InAl3P4 (P-43m), point defect Ti_i, chemically ordered alloy, growth conditions giving the lowest formation energy, Δμ(Ti) = -1.89 eV with respect to elemental Ti; r2SCAN with HSE06 band edges (remark: a lower state may be missing; not checked against measurements); defect formation energy of the +2 charge state for EF at the valence band edge 1.12 eV; defect formation energy of the +1 charge state for EF at the valence band edge 2.00 eV; defect formation energy of the 0 charge state for EF at the valence band edge 4.40 eV; defect formation energy of the -1 charge state for EF at the valence band edge 6.72 eV; formation energy (EF = Eg/2) 3.21 eV
cubic CdTe, migration of the boron interstitial, path: the lowest for long-range travel, charge +3; hybrid DFT (HSE06) (remark: not checked against measurements); migration energy 1.28 eV; pressure derivative of the migration barrier, dE_m/dP -21.4 Å3; lowest slope of migration energy vs. tensile biaxial strain in the (001) plane among hop orientations 26 meV/%; biaxial strain sensitivity of the activation energy for migration, (001) plane, tension positive, signed maximum over orientations 42 meV/%; min. dE_m/dε over orientations (uniaxial stress ∥ [110], tensile ε > 0) -11 meV/%; upper limit over orientations of the slope of hopping barrier versus tensile strain, uniaxial loading along [110] 37 meV/%
hydroxylated α-Al2O3(0001), with 15.3 bridging OH per nm², reaction (O)2Al(OiPr)* + H2O → (O)2Al(OH)* + iPrOH (co-reactant's ligand exchange; following O-H* + AlMe2(OiPr) → O-AlMe(OiPr)* + CH4 and then O-H* + O-AlMe(OiPr)* → (O)2Al(OiPr)* + CH4; the grafted Al is bonded to two O and one OH of the surface), 1.37 nm² cell; r2SCAN+rVV10; Bader charge of reacting Al (TS) 2.59 e; Bader charge of reacting H (TS) 0.63 e
fluorinated m-ZrO2 (001) surface, bridging F density 7.5 nm⁻², following replacement of 0.9 O nm⁻² at 2 F per O, 1.07 nm² supercell; r2SCAN+rVV10 (remark: a rebuilt layer, which a real surface needn't reach; from a provisional projection); average ICOHP of intact back bonds to F and O before modification, for surface Zr that bonds to 1 added F -3.94 eV; average ICOHP of intact back bonds to F and O after modification, for surface Zr bonded to 1 added F -4.01 eV
amorphous oxide of In and Ga in the atomic ratio 1:5, O atom (bonded to 3 Ga; 3.18 Å from the defect) at an O vacancy (charge +2; the missing O was bonded to 3 Ga; nearest metals Ga at 1.6 Å, Ga at 2.4 Å, Ga at 3.1 Å, In at 3.3 Å and Ga at 3.6 Å); LAK on r2SCAN geometries (remark: such values missed their lab check; a learned potential made the glass; includes a lasting rearrangement of the glass); oxygen-17 quadrupolar coupling C_Q 5.29 MHz
rock-salt MgO with 1 B and 1 Li on Mg sites in a 16-formula-unit supercell, most stable arrangement identified, unstressed, Cm (No. 8), pseudo-cubic frame a ≤ b ≤ c, mechanically clamped monodomain at 0 K; DFT (PBEsol) (remark: not checked against measurements; r2SCAN+rVV10 misses the rise in permittivity seen in real (Be,Mg)O films); c-axis large-signal dielectric constant κ for a ±1 MV/cm field swing 10.8; induced polarization along c at 1 MV/cm 0.87 μC cm⁻²; volumetric capacitive energy density at 1 MV cm⁻¹ along c 0.43 J/cm³
the gas-phase protolysis Ir(Me-amd)(CO)2 + HCl → IrCl(CO)2 + HMe-amd, HMe-amd: N,N'-dimethylacetamidine, Me-amd: N,N'-dimethylacetamidinate; PBE0-D3(BJ)//ωB97X-D3(BJ) (remark: the same calculation in ωB97M-V missed its lab check on activation energies; the saddle lies below the separated products); singlet TS enthalpy relative to isolated reactants (T = 298 K) -6.1 kJ/mol
gaseous CrF5, name: chromium pentafluoride; binary-encounter-Bethe (BEB) theory on Hartree-Fock orbitals with an ωB97M-V threshold (remark: not checked against measurements; its ionization threshold is unsure); ionization rate constant Kiz for Maxwellian electrons at Te = 2 eV 6.5e-18 m³/s; ionization rate constant Kiz for Maxwellian electrons at Te = 3 eV 1.4e-16 m³/s; ionization rate constant Kiz for Maxwellian electrons at Te = 5 eV 2.1e-15 m³/s; ionization rate constant Kiz for Maxwellian electrons at Te = 10 eV 2.2e-14 m³/s
fluorinated MgO(111), with 13.1 F per nm², reaction Mg* + F* + CH4(g) → Mg(CH3)* + HF(g) at a top Mg atom (originally bonded to 3 O and 3 F), 1.22 nm² supercell; rev-vdW-DF2//r2SCAN+rVV10 (remark: not checked against measurements); ΔE_uptake of the ligand 3.08 eV
tungstenite (WS2) (P63/mmc), point defect V_S, spin state with total moment 0 μB for defect charge 0 and 1 μB for defect charge -1; DD-r2SCAN (remark: such barriers missed their lab check, and real ones can be far lower); nonradiative electron capture barrier in the Marcus approximation, charge state 0 before capture 0.30 eV; ΔEb for h⁺ capture (Marcus), initial charge state -1 2.32 eV
FE Hf0.5Zr0.5O2(111) (Pca2_1) between (111)-oriented platinum plates with no voltage across them, 6 cation planes thick, ordered alloy, fcc Pt strained to fit the film, abrupt single-domain model, polarization counted from cubic fluorite, with W in place of all the outermost cations and 1 O added for each outermost cation at its top interface, polarized away from the top interface; PBEsol with a finer k-mesh on r2SCAN+rVV10 geometries (remark: the same calculation in HSE06 missed its lab check; an electrode reconstructed; sensitive to spin; the film became distorted at an interface); n-type SBH (polarization away from the interface) 1.97 eV; Schottky barrier for electrons ΦBn (P toward the contact) 2.07 eV; hole Schottky barrier height with polarization pointing away from the interface 2.04 eV; φBp at the interface where P points from the film into the electrode 1.93 eV
borosilicate glass (Si30B8O72 model, Si:B = 15:4), one CO2 molecule, at one cell's bottleneck, in a ring of 9 Si, 1 B and 10 O atoms, centred 1.81 Å from the nearest atom of the undisturbed glass, closest contact C to O 2.49 Å; transition-state theory on r2SCAN+rVV10 (remark: not checked against measurements; the glass is a bond-switching model; may hold only below about 10^4 Pa; uncertain by an order of magnitude or more; a real film may be far more permeable); log₁₀ gas permeability in mol·m/(m²·s·Pa), that cell, dilute limit, 25 °C -25.2
clean Cu(111), ordered monolayer of the carboxylic acid C8H8O2 (R-COOH → RCOO* + ½ H2, R = benzyl), 3.64 molecules/nm², 1 per cell; optB88-vdW on rev-vdW-DF2 geometries (remark: not checked against measurements); reaction energy per molecule relative to the uncoated surface and gas-phase molecules (negative = favorable) -1.23 eV
AlN (P63mc), C on Al's site at the threading mixed (a+c) dislocation, Burgers vector b = 1/3⟨11-23⟩, ξ ∥ [0001], glide plane (1-100), most stable core structure found, defect spacing of 10.0 Å along the dislocation line; HSE06 on r2SCAN geometries (remark: the same calculation in r2SCAN missed its lab check in Si; may not be converged with the cell's size); Eb to the dislocation (Eb > 0 attractive), EF − E_VBM = 1.35 eV 4.40 eV; Eb to the dislocation (Eb > 0 attractive), EF − E_VBM = 4.15 eV 5.15 eV
hydroxylated α-cristobalite SiO2(101) (4.9 OH/nm², single silanols), etch step (*O)SiF2(CH3) + HF(g) + H2O(g) → *OH + H2O(g) + SiF3(CH3)(g) (HF breaking the last Si-O back bond, with H2O as the proton's relay), cell area 1.63 nm²; RPBE//r2SCAN+rVV10 (remark: r2SCAN+rVV10 missed its lab check on barriers); energy barrier from the adsorbed reactants to the transition state 1.22 eV; E(TS) − E(separated reactants) 0.37 eV; reverse barrier from the adsorbed products 0.99 eV; effective activation energy Ea,eff (largest rise from any state to any subsequent state, desorption included) 1.22 eV
4H-SiC, Mg_Si-F_i associate, 4H polytype, charge -1, C1 but nearly Cs symmetry, local vibrational mode: the 4th highest of 6 found about its light atoms, mostly of atoms other than the defect's F and Mg; DFT (r2SCAN) (remark: the structure changed as it relaxed; further local modes may be missing; may lie within the host's longitudinal optical band); harmonic vibrational frequency 974 cm-1